DFT results

According to HISS, the point defect Sn_Mg in CaMgCu (P2_1/c) (sublattice concentration 1/8) has a D(E) averaged from about 0.4 eV below to about 0.4 eV above EF of 0.419 states/eV per atom.

According to r²SCAN, a neutral N interstitial in Rh4ZnGe2 (P4/mmm) (28-atom cell) has a D(E) averaged from about 0.4 eV below to about 0.4 eV above EF of 0.289 states/eV per atom.

According to OFR2, Zr2Mo2SiGe (P2_1/m) has a D(E) averaged from about 0.4 eV below to about 0.4 eV above EF of 0.472 states/eV per atom.

At the rVV10 level, Hf3PtSe8 (P-3m1) shows a D(E) averaged from about 0.4 eV below to about 0.4 eV above EF of 0.144 states/eV per atom.

According to HSEsol, Ru4IrNi2 (P3m1) has a D(E) averaged from about 0.4 eV below to about 0.4 eV above EF of 0.671 states/eV per atom.

According to HSE, rhombohedral Bi (R-3m) (remark: doubtful) has a D(E) averaged from about 0.4 eV below to about 0.4 eV above EF of 0.109 states/eV per atom.

According to LDA, Cr substituting for Mn in Mn2Al5 (R-3m) (1 in 8) has a D(E) averaged from about 0.4 eV below to about 0.4 eV above EF of 0.542 states/eV per atom.

At the r2SCAN+rVV10 level, the neutral point defect V_Mn in MnCo4In (F-43m) (24-atom supercell) shows a D(E) averaged from about 0.4 eV below to about 0.4 eV above EF of 0.827 states/eV per atom, a spin polarization near the Fermi level of -58.35 %, a cell spin magnetic moment of 39.52 μB and a highest spin moment of any atom of 3.832 μB.

According to r²SCAN, Ca substituting for Cr in C11b Cr2Al (I4/mmm) (1 in 18) has a D(E) averaged from about 0.4 eV below to about 0.4 eV above EF of 0.731 states/eV per atom.

According to OFR2, Mg3LaAl8 (P3) has a D(E) averaged from about 0.4 eV below to about 0.4 eV above EF of 0.424 states/eV per atom.

According to r²SCAN, Y4Hf4Zn7Cd (C2/m) (pair in the far arrangement) has a D(E) averaged from about 0.4 eV below to about 0.4 eV above EF of 0.630 states/eV per atom and a pairwise interaction energy ΔE_int (positive = repulsive) of -0.012 eV.

At the AM05 level, Sc4PdIn3 (P4/mmm) shows a D(E) averaged from about 0.4 eV below to about 0.4 eV above EF of 0.805 states/eV per atom.

According to r2SCAN+rVV10, Co3Ag2PdSb6 (R-3) has a D(E) averaged from about 0.4 eV below to about 0.4 eV above EF of 0.594 states/eV per atom and an E_mix (ref. CoPdSb2 and CoAgSb2, both P-3m1) of 8.325 meV per atom.

According to SCAN, the point defect Co_Ru (site 4 of 5) in Ru4Ir (P-6m2) (12.5% Co doping) has a D(E) averaged from about 0.4 eV below to about 0.4 eV above EF of 0.829 states/eV per atom, a spin polarization near the Fermi level of -1.73 %, a cell spin magnetic moment of 1.644 μB and a highest spin moment of any atom of 1.767 μB.

According to r²SCAN, Hf4CuP (P4/mcc) has a D(E) averaged from about 0.4 eV below to about 0.4 eV above EF of 0.772 states/eV per atom.

According to r2SCAN+SOC, HfZr4NbN6 (P3m1) has a D(E) averaged from about 0.4 eV below to about 0.4 eV above EF of 0.332 states/eV per atom.